Calculations on a neutral Si vacancy (site 5 of 5) in Ge3Si5 [R3m] (32-atom cell) with PBEsol yield a mean radial displacement of the defect's first coordination shell (positive outward) of -0.053 Å and a greatest distance moved by any host atom of 0.466 Å.
With PBE+D3(BJ), we obtain for a neutral Ga-on-Te antisite (next to 3 In) in In3GaTe2Se2 [P3m1] (32-atom cell) a mean radial displacement of the defect's first coordination shell (positive outward) of -0.381 Å and a greatest distance moved by any host atom of 0.388 Å.
Calculations on a neutral Ti vacancy in Hf₂Zr₃TiN₆ [P3m1] (48-atom supercell) with PBEsol yield a mean radial displacement of the defect's first coordination shell (positive outward) of 0.097 Å and a greatest distance moved by any host atom of 0.102 Å.
Calculations on a neutral Ca vacancy (3-fold site) in orthorhombic dicalcium silicide (24-atom supercell) with r2SCAN yield a mean radial displacement of the defect's first coordination shell (positive outward) of 0.169 Å and a greatest distance moved by any host atom of 0.271 Å.
Calculations on a neutral Ge vacancy (next to 3 C) in Ge3C [P63mc] (32-atom cell) with PBEsol yield a mean radial displacement of the defect's first coordination shell (positive outward) of -0.004 Å and a greatest distance moved by any host atom of 2.010 Å.
Calculations on a neutral Ti vacancy in Ta₃TiC₄ [Cmmm] (32-atom supercell) with r2SCAN yield a mean radial displacement of the defect's first coordination shell (positive outward) of 0.066 Å and a greatest distance moved by any host atom of 0.130 Å.
With PBE, we obtain for a neutral N vacancy (site 8 of 8) in Si₅GeN₈ [Pm] (28-atom supercell) a mean radial displacement of the defect's first coordination shell (positive outward) of -0.075 Å and a greatest distance moved by any host atom of 0.155 Å.
With PBE+D3(BJ), we obtain for a neutral S vacancy (next to 1 Mo and 2 Ti) in TiMo₂ReS₈ [Pmm2] (24-atom supercell) a mean radial displacement of the defect's first coordination shell (positive outward) of 0.135 Å and a greatest distance moved by any host atom of 0.328 Å.
Calculations on a neutral Al vacancy in GaAlP₂ [R3m] (28-atom supercell) with PBEsol yield a mean radial displacement of the defect's first coordination shell (positive outward) of -0.167 Å and a greatest distance moved by any host atom of 0.191 Å.
Calculations on a neutral O vacancy (next to 1 Nb and 1 Ti) in Sr₂TiNbO₆ [P4/mmm] (30-atom supercell) with PBEsol yield a mean radial displacement of the defect's first coordination shell (positive outward) of -0.006 Å and a greatest distance moved by any host atom of 0.137 Å.
Calculations on a neutral vanadium vacancy in VNbO₄ [Imm2] (24-atom supercell) with PBEsol yield a mean radial displacement of the defect's first coordination shell (positive outward) of 0.216 Å and a greatest distance moved by any host atom of 0.347 Å.
Calculations on a neutral N vacancy (next to 6 Sc) in Y2Sc2InN5 [R-3m] (30-atom cell) with r2SCAN yield a mean radial displacement of the defect's first coordination shell (positive outward) of 0.119 Å and a greatest distance moved by any host atom of 0.122 Å.
Calculations on a neutral Se vacancy (site 2 of 3) in In₄Se₃S [P3m1] (32-atom supercell) with PBE+D3(BJ) yield a mean radial displacement of the defect's first coordination shell (positive outward) of -0.271 Å and a greatest distance moved by any host atom of 0.276 Å.
With PBE+D3(BJ), we obtain for a neutral Mo vacancy (site 1 of 2) in W2Mo2S5Se3 [P3m1] (36-atom cell) a mean radial displacement of the defect's first coordination shell (positive outward) of 0.071 Å and a greatest distance moved by any host atom of 0.099 Å.
Calculations on a neutral H vacancy (site 2 of 2) in LaYH6O6 [P-6] (28-atom cell) with r2SCAN yield a mean radial displacement of the defect's first coordination shell (positive outward) of 0.121 Å and a greatest distance moved by any host atom of 0.124 Å.
Calculations on a neutral Te vacancy (next to 3 Ge and 3 Sb) in YGe2SbTe5 [P3m1] (36-atom cell) with rev-vdW-DF2 yield a mean radial displacement of the defect's first coordination shell (positive outward) of -0.067 Å and a greatest distance moved by any host atom of 0.315 Å.
With PBEsol, we obtain for a neutral Li vacancy in Ag₂LiCl₂Br [P3m1] (24-atom supercell) a mean radial displacement of the defect's first coordination shell (positive outward) of 0.099 Å and a greatest distance moved by any host atom of 0.124 Å.
Calculations on a neutral Hf vacancy in FeB-type HfSi [Pnma] (32-atom cell) with PBEsol yield a mean radial displacement of the defect's first coordination shell (positive outward) of -0.083 Å and a greatest distance moved by any host atom of 0.118 Å.
With PBE, we obtain for a neutral Mn vacancy in CsCl-type MnHg (32-atom supercell) a mean radial displacement of the defect's first coordination shell (positive outward) of -0.133 Å and a greatest distance moved by any host atom of 0.133 Å.
With rev-vdW-DF2, we obtain for a neutral Se vacancy (site 2 of 4) in Sn₃PtSe₈ [P-3m1] (36-atom supercell) a mean radial displacement of the defect's first coordination shell (positive outward) of 0.002 Å and a greatest distance moved by any host atom of 0.087 Å.
Calculations on a neutral Ge vacancy in Si₂CGe [Pmm2] (32-atom supercell) with PBE yield a mean radial displacement of the defect's first coordination shell (positive outward) of -0.040 Å and a greatest distance moved by any host atom of 0.500 Å.
With r2SCAN, we obtain for a neutral Pb-on-Br antisite defect in HPbOBr [Pnma] (32-atom supercell) a mean radial displacement of the defect's first coordination shell (positive outward) of 0.108 Å and a greatest distance moved by any host atom of 0.145 Å.
With PBE+D3(BJ), we obtain for a neutral Mo vacancy in WMoS₄ [P-3m1] (48-atom supercell) a mean radial displacement of the defect's first coordination shell (positive outward) of -0.016 Å and a greatest distance moved by any host atom of 0.029 Å.
With PBEsol, we obtain for a neutral Ga vacancy (site 2 of 6) in Ga₆AlAs₇ [Cm] (42-atom supercell) a mean radial displacement of the defect's first coordination shell (positive outward) of -0.284 Å and a greatest distance moved by any host atom of 0.320 Å.
Calculations on a neutral Sn vacancy in SnSi₇ [P-43m] (32-atom supercell) with PBE yield a mean radial displacement of the defect's first coordination shell (positive outward) of -0.263 Å and a greatest distance moved by any host atom of 0.263 Å.
With PBEsol, we obtain for a neutral In-on-Ga antisite defect in InGaAl₂Sb₄ [P3m1] (32-atom supercell) a mean radial displacement of the defect's first coordination shell (positive outward) of 0.114 Å and a greatest distance moved by any host atom of 0.159 Å.
Calculations on a neutral In vacancy in AlInO₃ [R32] (40-atom supercell) with PBEsol yield a mean radial displacement of the defect's first coordination shell (positive outward) of 0.132 Å and a greatest distance moved by any host atom of 0.467 Å.
With PBE, we obtain for a neutral Co vacancy in IrCoCu₂Al₄ [Cmm2] (32-atom supercell) a mean radial displacement of the defect's first coordination shell (positive outward) of 0.017 Å and a greatest distance moved by any host atom of 0.095 Å.
With PBEsol, we obtain for a neutral Cl vacancy in BaHCl (barium hydride chloride) [P4/nmm] (24-atom supercell) a mean radial displacement of the defect's first coordination shell (positive outward) of -0.006 Å and a greatest distance moved by any host atom of 0.024 Å.
With r2SCAN+D3(BJ), we obtain for a neutral Se vacancy (site 4 of 4) in WMo₃Se₈ [P-6m2] (48-atom supercell) a mean radial displacement of the defect's first coordination shell (positive outward) of -0.048 Å and a greatest distance moved by any host atom of 0.052 Å.
With LDA, we obtain for a neutral Ge vacancy in beta-trigermanium tetranitride (28-atom supercell) a mean radial displacement of the defect's first coordination shell (positive outward) of 0.008 Å and a greatest distance moved by any host atom of 0.200 Å.
Calculations on a neutral N vacancy (site 3 of 3) in Nb2W2CN3 [Pm] (24-atom cell) with r2SCAN yield a mean radial displacement of the defect's first coordination shell (positive outward) of -0.003 Å and a greatest distance moved by any host atom of 0.094 Å.